Q: What does RPA+ on r2SCAN's orbitals give for He<sub>i</sub> diffusion in GaAs (zinc-blende, net charge 0)?
A: The three-dimensional diffusion barrier is 0.69 eV.

Task: estimate the r2SCAN with HSE06 band edges result for S<sub>As</sub> in Sr<sub>2</sub>Zn<sub>2</sub>As<sub>3</sub> in C2/m, #12 (4i site at (0.35, 0, 0.71)).
Answer: (+/0) donor level above the valence band 0.64 eV and (+/0) donor level below the conduction band 0.01 eV